Computed values

Task: estimate the rVV10 result for V_W⁰ (10-fold site) in monoclinic W2NbS3Te3 [Cm] (27-atom cell, from the pure elements).
Answer: defect formation energy 2.69 eV

Q: What does r2SCAN give for Ni_Cu⁰ (next to 4 Al and 8 Cu) in tetragonal Al2Cu5Ni [P4/mmm] (32-atom cell, from the pure elements)?
A: The defect formation energy is -0.26 eV.

Task: estimate the revTPSS result for K_Na⁰ in tetragonal NaKS [P4/nmm] (24-atom cell, from the pure elements) (remark: doubtful: it includes the strain energy of another functional's geometry).
Answer: defect formation energy 0.65 eV

Task: estimate the WC result for a neutral Mg-on-Pt antisite in MgPtTe [F-43m] (24-atom cell, from the pure elements) (remark: doubtful: it includes the strain energy of another functional's geometry).
Answer: defect formation energy 2.39 eV

Q: What does HSE06 give for V_S⁰ in orthorhombic NiSO4 [Cmcm] (48-atom cell, from the pure elements) (remark: not the ground state)?
A: The defect formation energy is 9.31 eV.

Q: What does PBEsol give for Ta_W⁰ in orthorhombic WTa5 [Cmmm] (24-atom cell, Ta-rich)?
A: The defect formation energy is 0.05 eV.

Task: estimate the PET-OMat-S (machine-learned potential) result for N_i⁰ in trigonal Ta3TiC2Sn2 [P3m1] (32-atom cell, from the pure elements).
Answer: defect formation energy 1.32 eV

Task: estimate the PBEsol result for a neutral Fe vacancy in MnFe2CoNi8 [P4/mmm] (48-atom cell, from the pure elements).
Answer: defect formation energy 1.95 eV

Task: estimate the rev-vdW-DF2 result for Te_Ge⁰ (site 2 of 3) in monoclinic ordered Sn0.4Ge0.6Se0.2Te0.8 [Cm] (30-atom cell, from the pure elements) (remark: doubtful: it includes the strain energy of another functional's geometry).
Answer: defect formation energy 1.36 eV

Task: estimate the rev-vdW-DF2 result for V_Br⁰ in matlockite-type BiOBr (24-atom cell, from the pure elements).
Answer: defect formation energy 3.19 eV

Task: estimate the PBEsol result for V_Cl⁰ in cubic InMgCl3 [Pm-3m] (40-atom cell, from the pure elements).
Answer: defect formation energy 4.07 eV

Task: estimate the r2SCAN result for V_As⁰ (site 6 of 7) in monoclinic Ga4B3As7 [Cm] (42-atom cell, from the pure elements) (remark: doubtful).
Answer: defect formation energy 2.43 eV

Q: What does HSE06 give for V_Te⁰ (next to 1 Cd and 3 Mg) in monoclinic ordered Mg0.4Cd0.6S0.6Te0.4 [Cm] (30-atom cell, from the pure elements) (remark: doubtful: it includes the strain energy of another functional's geometry)?
A: The defect formation energy is 3.31 eV.

Task: estimate the PBEsol result for In_Sn⁰ (4-fold site) in tetragonal Sn3InRh4La2 [P-4m2] (30-atom cell, from the pure elements).
Answer: defect formation energy 0.50 eV

Q: What does HSE06 give for V_In⁰ (site 2 of 2) in tetragonal In2NiTe4 [I-4] (35-atom cell, from the pure elements) (remark: doubtful: it includes the strain energy of another functional's geometry)?
A: The defect formation energy is 0.65 eV.

Task: estimate the HSE06 result for V_C⁰ in rhombohedral Sc8C3N [R-3m] (24-atom cell, from the pure elements) (remark: doubtful: it includes the strain energy of another functional's geometry).
Answer: defect formation energy 2.40 eV

Q: What does PBEsol give for a neutral H interstitial in Ca4GeSe5 [I4] (30-atom cell, from the pure elements)?
A: The defect formation energy is 1.14 eV.

Q: What does PBEsol give for V_N⁰ (next to 6 Hf) in cubic Hf3MgN4 [Pm-3m] (32-atom cell, from the pure elements) (remark: doubtful)?
A: The defect formation energy is 3.72 eV.

Task: estimate the vdW-DF-cx result for V_Cu⁰ (next to 8 Cu and 2 W) in monoclinic Cu4W [Pm] (30-atom cell, Cu-rich) (remark: doubtful: it includes the strain energy of another functional's geometry).
Answer: defect formation energy 0.46 eV

Task: estimate the r²SCAN+SOC result for Vac_Ta⁰ (5-fold site) in tetragonal VTa2C2Si [I4mm] (30-atom cell, from the pure elements).
Answer: defect formation energy 4.62 eV

Q: What does MACE-MPA-0+D3(BJ) (machine-learned potential) give for Si_Bi⁰ in a sheet of SiBiTe3 (30-atom cell, from the pure elements)?
A: The defect formation energy is 0.90 eV.

Q: What does PBEsol give for O_i⁰ in monoclinic Ga6N5Sb [Pm] (24-atom cell, from the pure elements) (remark: doubtful)?
A: The defect formation energy is -1.05 eV.

Task: estimate the MACE-MPA-0 (machine-learned potential) result for V_Rh⁰ (next to 9 Rh and 3 W) in hexagonal Rh5W [P-62m] (36-atom cell, W-rich).
Answer: defect formation energy 1.63 eV

Q: What does LDA give for Hf_i⁰ in triclinic NbHf2TiO8 [P1] (36-atom cell, from the pure elements) (remark: doubtful: it includes the strain energy of another functional's geometry)?
A: The defect formation energy is 0.80 eV.